Calculated properties

With HSE06, we obtain for the (100) surface of Nb2Se (C2/m) (20.8 Å film) a calculated band gap Eg of 0.0 eV.